DFT results

[r²SCAN+U+rVV10] MnPO3F·2H2O (space group P-1): total magnetic moment per atom = 0.00 μ_B/atom
[r²SCAN+rVV10] monoclinic PaAcCs₂S₄ (space group P2/m, No. 10): total magnetic moment per atom = 0.00 μ_B/atom
[r²SCAN+U] tetragonal V₄BaF₁₂ (space group I4/mmm, No. 139): total magnetic moment per atom = 0.00 μ_B/atom
[r²SCAN+rVV10] Rb2Mn2US6 (space group C2/m): total magnetic moment per atom = 0.91 μ_B/atom
[r²SCAN] Ti6Sb2S (space group P-62m): total magnetic moment per atom = 0.08 μ_B/atom
[r²SCAN+U] rhombohedral RaNi₂As₂O₈ (space group R-3, No. 148): total magnetic moment per atom = 0.00 μ_B/atom
[r²SCAN] trigonal CrAcNa₂H₈ (space group P-3m1, No. 164): total magnetic moment per atom = 0.00 μ_B/atom
[r²SCAN+rVV10] orthorhombic ScBa₂Sb₂ (space group Ibam, No. 72): total magnetic moment per atom = 0.00 μ_B/atom
[r²SCAN+rVV10] EuGdSe2 (space group R-3m): total magnetic moment per atom = 0.04 μ_B/atom
[r²SCAN] cubic AlFeIr₂ (space group Fm-3m, No. 225): total magnetic moment per atom = 1.14 μ_B/atom
[r²SCAN+U] Cs3SrV2F9 (space group P-3m1): total magnetic moment per atom = 0.00 μ_B/atom
[r²SCAN] cubic Co₂FeTi (space group Fm-3m, No. 225): total magnetic moment per atom = 1.43 μ_B/atom